{"formula": "tetragonal ZnIn2Te4 (100) contacted by tetragonal MoB (001)", "xc": "r²SCAN+rVV10 with HSE06 band edges", "remark": "this method failed a lab check: a barrier's change between two metals on one substrate", "Ec − EF at the interface [eV]": 0.718, "EF − Ev at the interface [eV]": 0.728}
{"formula": "cubic SiC2N4 (111) contacted by hexagonal Pm (0001)", "xc": "r²SCAN+rVV10 with HSE06 band edges", "remark": "this method failed a lab check: a barrier's change between two metals on one substrate; 4f levels left out", "Ec − EF at the interface [eV]": 2.11, "EF − Ev at the interface [eV]": 3.46}
{"formula": "cubic SrTiO3 (110) contacted by cubic TiW (110) [bcc (110)]", "xc": "r²SCAN+rVV10 with HSE06 band edges", "remark": "this method failed a lab check: a barrier's change between two metals on one substrate", "Ec − EF at the interface [eV]": 0.0888, "EF − Ev at the interface [eV]": 3.25}
{"formula": "PdIn on InAlP2(001)", "xc": "r²SCAN with HSE06 band edges", "remark": "this method failed a lab check: a barrier's change between two contacts on one III–V crystal; this method failed a lab check: a barrier's change between two nitrides or other such compounds on Si or Ge", "Ec − EF at the interface [eV]": 1.28, "EF − Ev at the interface [eV]": 0.955}